| Compound | Space group | Method | Remark | Calculated band-gap energy [eV] |
|---|---|---|---|---|
| Os2NBr8 | P-1 | DFT-HSE06 | - | 0.74 |
| CrTa3(PO4)6 | R3 | DFT-HSE06 | - | 4.78 |
| CeAc2UO8 (cerium actinium uranium oxide) | P2/m | DFT-HSE06 | - | 3.09 |
| SrPbU2O8 (strontium lead uranium oxide) | R-3m | DFT-HSE06 | - | 3.13 |
| MoMnIrGe | F-43m | DFT-r2SCAN | - | 0.00 |
| Na2AgInBr6 (sodium silver indium bromide) | R3 | DFT-HSE06 | - | 2.60 |
| C28H22CuN4O6 | P-1 | r2SCAN+rVV10 | - | 1.50 |
| AgScTe2 (silver scandium telluride) | R3m | DFT-HSE06 | - | 0.93 |
| Cr2TiSe6 | C2/m | DFT-HSE06 | - | 0.00 |
| Zr(NH2)2F2 | C2/m | DFT-HSE06 | - | 4.22 |
| HoBr3 (holmium bromide) | C2/m | DFT-HSE06 | 4f levels left out | 4.88 |
| KSeCN | P2_1/c | DFT-HSE06 | - | 4.95 |
| AuAlCr4S8 (gold aluminum chromium sulfide) | F-43m | DFT-r2SCAN | - | 1.38 |
| NaBaB9O15 | R3c | DFT-HSE06 | - | 7.31 |
| Ta2Te3Se | P-6m2 | r2SCAN+rVV10 | - | 0.00 |
| Sr2PtRuO6 (strontium platinum ruthenium oxide) | C2/m | DFT-HSE06 | - | 1.10 |
| Y2PSe | I41/amd | DFT-r2SCAN | - | 0.00 |
| C13H13NO | P-1 | DFT-HSE06 | - | 4.50 |
| CeTe4Br6 | C2/m | DFT-HSE06 | - | 1.21 |
| InH3Br6 | R-3 | r2SCAN+rVV10 | - | 3.24 |
| Pt3TeS8 | R-3m | DFT-HSE06 | - | 0.69 |
| BiMgMnO6 (bismuth magnesium manganese oxide) | P-1 | DFT-r2SCAN | - | 0.27 |
| V5CP2 | Pbam | DFT-r2SCAN | - | 0.00 |
| Sr2CuAsN | P2_1/m | DFT-HSE06 | - | 0.00 |
| SrBiF6 (strontium bismuth fluoride) | R-3m | DFT-HSE06 | - | 0.34 |
| BaNi(SeO3)2 | Pnma | DFT-HSE06 | - | 5.12 |
| Hg3ZnS4 (mercury zinc sulfide) | P-43m | DFT-HSE06 | - | 1.04 |
| La6P2NTe3 | C2/m | r2SCAN+rVV10 | - | 0.00 |
| CsKSnS3 (cesium potassium tin sulfide) | C2/m | r2SCAN+rVV10 | - | 2.76 |
| Cs2TeBr4Cl2 | I4/mmm | DFT-HSE06 | - | 2.62 |
| Cs2AtBr7 | I4/mmm | r2SCAN+rVV10 | - | 1.78 |
| C8H12Cl2O4 | P2_1/c | DFT-HSE06 | - | 7.00 |